{"compound": "CrNbS5", "space_group": "P21/m", "method": "r2SCAN+rVV10", "Cr 3d projected DOS at the Fermi level (states/eV per Cr atom)": 0.42, "Nb 4d projected DOS at the Fermi level (states/eV per Nb atom)": 0.46, "S 3p projected DOS at the Fermi level (states/eV per S atom)": 0.16}
{"compound": "Cs4HTeCl", "space_group": "I4mm, No. 107", "method": "r2SCAN+rVV10", "conduction-band effective mass [m_e]": 0.46}
{"compound": "CoZnSn", "space_group": "P21/m, No. 11", "method": "DFT (r2SCAN)", "ΔEf [eV per atom]": 0.1}
{"compound": "Ni2ZnSi", "space_group": "Fm-3m, No. 225", "method": "DFT (r2SCAN)", "mean Bader effective charge QB of Ni [e]": -0.30, "mean Bader effective charge QB of Zn [e]": 0.40, "mean Bader effective charge QB of Si [e]": 0.20}